- orthorhombic HfPtZn (Cmcm): r2SCAN+D3(BJ)+SOC mean atomic volume 17 Å^3/atom
- tetragonal Fe$_3$Ga$_2$Al (P4/mmm): DFT (PBEsol) crystal density 7.980 g cm⁻³, average nearest-neighbor distance ⟨d$_{NN}$⟩ 2.459 Å, lattice parameter a 2.855 Å, c-axis lattice parameter 8.524 Å, ⟨d$_{NN}$⟩ (Fe site, 8-fold coordination) 2.469 Å